Compound, System, Functional, Remark, Result
isolated neutral Cl–Ni diatomic system, "zero of energy at infinitely separated atoms, lowest electronic state obtained", scalar-relativistic r2SCAN, not checked against measurements, interaction energy (1.1 Å apart) 34.76 eV; interaction energy (1.2 Å apart) 20.69 eV; interaction energy (1.3 Å apart) 11.47 eV; interaction energy (1.4 Å apart) 5.422 eV; interaction energy (1.5 Å apart) 1.522 eV; interaction energy (1.6 Å apart) -0.930 eV
gaseous Fe(CO)3(SMe2), name: tricarbonyl(dimethyl sulfide)iron, binary-encounter-Bethe (BEB) theory on Hartree-Fock orbitals with an ωB97M-V threshold, not checked against measurements; Hartree-Fock's electronic state may differ from DFT's; a ground state's spin is unsure, total electron-impact ionization cross section at 50 eV 16.8 Å²; total electron-impact ionization cross section at 70 eV 18.6 Å²; total electron-impact ionization cross section at 100 eV 18.9 Å²; total electron-impact ionization cross section at 200 eV 16.1 Å²; total electron-impact ionization cross section at 500 eV 10.0 Å²; total electron-impact ionization cross section at 1000 eV 6.26 Å²